Computed values

tetragonal LiTi (P4/nmm) by PBEsol -> lowest zone-center optical phonon frequency (negative if imaginary) 130.8 cm-1
hexagonal Zn2C (P63/mmc) by LDA (remark: without LO-TO splitting) -> top zone-centre optical mode 470 cm-1
Ba2BiTaO6 (C2/m) by PBEsol -> heat of formation -2.62 eV per atom
Na2MnSnS4 (I-4) by HSE12 -> maximum site-projected spin moment 4.431 Bohr magnetons